CuRhSnS4 (Imma) by r2SCAN + SOC (remark: The undoped crystal's own electrons and holes change the coefficient by 10 μV/K or more up to 10¹⁸ per cm³ at 600 K and up to 10¹⁹ at 900 K, and the second set's often at heavier doping and lower temperature too. Those values, of which some even have their sign reversed, hang on the gap, and on giving electrons and holes the same relaxation time. r2SCAN usually makes a gap too narrow. HSE06 gives these bands a gap of 1.55 eV) => number density of carriers of each sign without doping at 600 K 4.6e+16 per cm³, number density of carriers of each sign without doping at 900 K 1.7e+18 per cm³
Ba3SrBi2O9 (P-3m1) by r2SCAN + SOC (remark: The undoped crystal's own electrons and holes change the coefficient by 10 μV/K or more up to 10¹⁸ per cm³ at 600 K and up to 10²⁰ at 900 K, and the second set's often at heavier doping and lower temperature too. Those values, of which some even have their sign reversed, hang on the gap, and on giving electrons and holes the same relaxation time. r2SCAN usually makes a gap too narrow) => number density of carriers of each sign without doping at 600 K 1.9e+17 per cm³, number density of carriers of each sign without doping at 900 K 3e+18 per cm³
tetragonal Li₅Pt₂H₉ (I4/mcm, No. 140) by r2SCAN + SOC (remark: The undoped crystal's own electrons and holes change the coefficient by 10 μV/K or more up to 10¹⁹ per cm³ at 300 K, up to 10²⁰ at 600 K and up to 10²⁰ at 900 K, and the second set's often at heavier doping and lower temperature too. Those values, of which some even have their sign reversed, hang on the gap, and on giving electrons and holes the same relaxation time. r2SCAN usually makes a gap too narrow. HSE06 gives these bands a gap of 0.78 eV) => number density of carriers of each sign without doping at 300 K 8.1e+17 per cm³, number density of carriers of each sign without doping at 600 K 1e+19 per cm³, number density of carriers of each sign without doping at 900 K 3.1e+19 per cm³
trigonal AgScTe₂ (P3̄m1, No. 164) by r2SCAN + SOC (remark: The undoped crystal's own electrons and holes change the coefficient by 10 μV/K or more up to 10¹⁸ per cm³ at 300 K, up to 10¹⁹ at 600 K and up to 10²⁰ at 900 K, and the second set's often at heavier doping and lower temperature too. Those values hang on the gap, and on giving electrons and holes the same relaxation time. r2SCAN usually makes a gap too narrow. HSE06 gives these bands a gap of 0.52 eV) => number density of carriers of each sign without doping at 300 K 5.2e+17 per cm³, number density of carriers of each sign without doping at 600 K 6.7e+18 per cm³, number density of carriers of each sign without doping at 900 K 2.3e+19 per cm³
antiperovskite Sc₃PbB by HSE06 + SOC => number density of carriers of each sign without doping at 300 K 1.6e+20 per cm³, number density of carriers of each sign without doping at 600 K 2.7e+20 per cm³, number density of carriers of each sign without doping at 900 K 3.9e+20 per cm³
monoclinic NaAuSe₂ (P2₁/c, No. 14) by r2SCAN + SOC (remark: The undoped crystal's own electrons and holes change the coefficient by 10 μV/K or more up to 10¹⁹ per cm³ at 900 K, and the second set's often at heavier doping and lower temperature too. Those values hang on the gap, and on giving electrons and holes the same relaxation time. r2SCAN usually makes a gap too narrow. HSE06 gives these bands a gap of 1.56 eV) => number density of carriers of each sign without doping at 600 K 1e+16 per cm³, number density of carriers of each sign without doping at 900 K 7.7e+17 per cm³
tetragonal MgHgTe₂ (P4̄m2, No. 115) by HSE06 + SOC => number density of carriers of each sign without doping at 600 K 2e+14 per cm³, number density of carriers of each sign without doping at 900 K 1.7e+16 per cm³
tetragonal Ag₂CuPTe₄ (I4̄, No. 82) by r2SCAN + SOC (remark: The undoped crystal's own electrons and holes change the coefficient by 10 μV/K or more up to 10¹⁹ per cm³ at 300 K, up to 10²⁰ at 600 K and up to 10²⁰ at 900 K, and the second set's often at heavier doping and lower temperature too. Those values hang on the overlap, and on giving electrons and holes the same relaxation time. r2SCAN can close a real gap. HSE06 gives these bands a gap of 0.37 eV) => number density of carriers of each sign without doping at 300 K 1.2e+19 per cm³, number density of carriers of each sign without doping at 600 K 3.4e+19 per cm³, number density of carriers of each sign without doping at 900 K 7.7e+19 per cm³
triclinic K₄PdP₂S₈ (P1̄, No. 2) by r2SCAN + SOC => number density of carriers of each sign without doping at 900 K 6.8e+15 per cm³
monoclinic SrPt₄P₆ (C2/c, No. 15) by r2SCAN + SOC (remark: The undoped crystal's own electrons and holes change the coefficient by 10 μV/K or more up to 10¹⁸ per cm³ at 600 K and up to 10¹⁹ at 900 K, and the second set's often at heavier doping and lower temperature too. Those values, of which some even have their sign reversed, hang on the gap, and on giving electrons and holes the same relaxation time. r2SCAN usually makes a gap too narrow. HSE06 gives these bands a gap of 0.84 eV) => number density of carriers of each sign without doping at 300 K 3.5e+14 per cm³, number density of carriers of each sign without doping at 600 K 2.9e+17 per cm³, number density of carriers of each sign without doping at 900 K 3.8e+18 per cm³
monoclinic Hf₂TeS₆ (C2/m, No. 12) by HSE06 + SOC => number density of carriers of each sign without doping at 900 K 3.9e+15 per cm³
monoclinic Bi₃CuS₅ (C2/m, No. 12) by r2SCAN + SOC (remark: The undoped crystal's own electrons and holes change the coefficient by 10 μV/K or more up to 10¹⁹ per cm³ at 300 K, up to 10²⁰ at 600 K and up to 10²⁰ at 900 K, and the second set's often at heavier doping and lower temperature too. Those values, of which some even have their sign reversed, hang on the gap, and on giving electrons and holes the same relaxation time. r2SCAN usually makes a gap too narrow. HSE06 gives these bands a gap of 0.38 eV) => number density of carriers of each sign without doping at 300 K 4e+18 per cm³, number density of carriers of each sign without doping at 600 K 3.2e+19 per cm³, number density of carriers of each sign without doping at 900 K 8.4e+19 per cm³